Computed values

LiSrAl₃P₄ (No. 215) by DFT-PBEsol -> mass per unit volume 2.487 g/cm3, average nearest-neighbor distance ⟨dNN⟩ 2.408 Å, lattice constant a 5.847 Å, average distance from Al to its 4 nearest neighbors 2.465 Å
TaNbSn₄Se₁₂, 2D form by DFT-PBE -> workfunction 5.25 eV